crystal; system; functional; density of states within about 0.2 eV of the Fermi energy [states/eV per atom]
GdFeO3-type YTiO3; (001)-oriented surface, 10.4 Å slab; LDA; 0.594